Computed values

According to r2SCAN, oxygen vacancy near the a-SiO2/a-InGaZnO4 interface (model 2) (1.7 Å from interface 1 on the amorphous SiO2 side) (remark: one site in one model; one charge is only metastable; a nearby site is lower; a lower state of another sort isn't counted; includes a wider rearrangement of the stack; the same calculation in HSE06 missed its lab check) has a +2/+1 trap level above the valence band edge of amorphous InGaZnO4 of 1.70 eV.